Calculated properties

| crystal | system | method | remark | ionisation energy (face with the higher vacuum level) [eV] | ionisation energy (face with the lower vacuum level) [eV] | electron affinity (face with the higher vacuum level) [eV] | electron affinity (face with the lower vacuum level) [eV] | calculated band gap (counting any surface states) [eV] |
|---|---|---|---|---|---|---|---|---|
| unsupported (111) nanosheet comprising 6 cationic layers of m-HfO2 (P21/c) | bare, 1 Si_Hf per 49 Å² cell, dopants in the middle layers | one-shot HSE06 on r2SCAN+rVV10 orbitals and geometries | not checked against measurements; the k-mesh can miss a band edge | 7.91 | 7.62 | 2.28 | 1.99 | 5.6 |